Calculated properties

formula & space group & system & functional & density of states N(E) averaged over approximately EF ± 0.4 eV [states/eV per atom] \\
\hline
In3Cu8Hf & Cm & In-site Zn (next to 12 Cu, 3 Hf and 1 In), 1 in 9 & GGA-PBEsol & 0.250 \\